Simulation summary

Within HSE06, Mo2SnP (Pmn21) is found to have a density of states within about 0.2 eV of the Fermi level of 0.538 states/eV per atom. HgPbSnO2Cl2 (Cm) was studied in PBEsol, where its lowest optical phonon at the zone centre (negative if imaginary) equals 48.99 cm⁻¹, its mean electronic relative permittivity equals 5.648 and its long-wavelength refractive index (mean over directions) equals 2.377. Within SevenNet-l3i5 (machine-learned potential), tetragonal LaSeF is found to have an elastic constant C44 of 32.02 GPa, a Poisson's ratio (Hill average) of 0.328, a longitudinal speed of sound in a polycrystal of 4.561 km/s, a transverse speed of sound in a polycrystal of 2.308 km/s and an elastic Debye temperature of 279.9 K. In3AlP4 (I-42m) was studied in r2SCAN+D4, where its volume equals 24 Å³ per atom. TaAu3SeTe3 (R3m) was studied in PBEsol, where its formation energy equals -0.2 eV per atom. Within LDA, CdSc2Mg (Fm-3m) (on the lattice of MgSc2In) is found to have a density of states within about 0.2 eV of the Fermi level of 1.139 states/eV per atom and a mean Fermi velocity of 2.205 10⁵ m/s. Within TPSSh, AgBa2As (R-3m) is found to have a volume of 41 Å³ per atom. Within r2SCAN, KLiCu2Br4 (I222) is found to have a static dielectric constant of 7. Within HSE06, TaInSe4 (P2/c) (remark: doubtful) is found to have a theoretical smallest direct gap of 0.422 eV. Y2S2Se (Immm) (on the lattice of Sc2S2Se) was studied in PBEsol (remark: without LO-TO splitting), where its highest zone-center phonon equals 410 cm⁻¹. Au2Ti (I4/mmm) was studied in r2SCAN, where its density of states within about 0.2 eV of the Fermi level equals 0.454 states/eV per atom, its mean Fermi velocity equals 3.345 10⁵ m/s, its spin polarisation near the Fermi level equals 44.19 % and its largest spin moment on one atom equals 0.484 μB. TeS2 (R-3m) was studied in LDA, where its volume equals 23 Å³ per atom. BaZnGeSi2 (I-4m2) was studied in PBEsol, where its density of states within about 0.2 eV of the Fermi level equals 0.350 states/eV per atom, its Drude plasma energy (mean over directions) equals 4.658 eV, its Drude plasma energy (in the basal plane) equals 5.554 eV, its Drude plasma energy (along c) equals 1.838 eV, its resistivity times mean free path, ρλ (mean over directions) equals 17.02 10⁻¹⁶ Ω m² and its resistivity times mean free path, ρλ (in the basal plane) equals 12.29 10⁻¹⁶ Ω m². Within rVV10, SnPbGe2Te6 (P312) is found to have a density of states within about 0.4 eV of the Fermi level of 0.469 states/eV per atom, a shear modulus (Hill average) of 5.77 GPa, a Young's modulus (Hill average) of 16.17 GPa, a highest zone-centre vibration of the computed cell of 244.5 cm⁻¹ and a Poisson's ratio (Hill average) of 0.401. D03 Fe3Ga (Fm-3m) (+4.5% shear strain between [001] and [110]) was studied in SevenNet-l3i5 (machine-learned potential), where its energy relative to the unstrained cell equals 6.686 meV/atom and its shear stress equals 4.103 GPa. Within LDA, zinc-blende NiN (on the lattice of MnN) is found to have a magnetic moment of 0.0 μB per atom. Within SCAN+rVV10, Al2GaAuCa (I4mm) is found to have a theoretical band gap of 0.0 eV. Within HISS+SOC, La4PAsSb2 (P2/m) (-1% uniaxial strain along [001]) is found to have a density of states within about 0.2 eV of the Fermi level of 0.049 states/eV per atom, an energy relative to the unstrained cell of 0.882 meV/atom and a uniaxial stress, positive in tension of -0.896 GPa. Zn4HfY (P4/mmm) was studied in mBEEF, where its density of states within about 0.2 eV of the Fermi level equals 0.547 states/eV per atom. AlGa4SbAs4 (R3m) was studied in r2SCAN, where its density equals 5.037 g/cm³, its mean distance to the nearest neighbour equals 2.470 Å, its lattice constant a equals 4.076 Å, its lattice constant c equals 50.01 Å and its mean distance from the Sb site to its 4 nearest neighbours equals 2.589 Å. cubic BAs (F-43m) (+1.5% uniaxial strain along [001]) was studied in HSE06, where its theoretical smallest direct gap equals 4.007 eV, its energy relative to the unstrained cell equals 2.555 meV/atom and its uniaxial stress, positive in tension equals 4.036 GPa. In the lab, unstrained BAs (F-43m) shows a smallest direct gap of 4.12 eV (298 K, ellipsometry). Within LDA, CaMgZn (I4mm) is found to have a density of states within about 0.2 eV of the Fermi level of 0.517 states/eV per atom and a mean Fermi velocity of 6.027 10⁵ m/s. Within HSE06, KLiO (P4/nmm) is found to have a formation energy of -1.4 eV per atom. RuNiZnGa (F-43m) was studied in vdW-DF2, where its formation energy equals -0.1 eV per atom.